AgPdRhTi (Pmmm, orthorhombic) | HSE06 | computed energy gap: 0.0 eV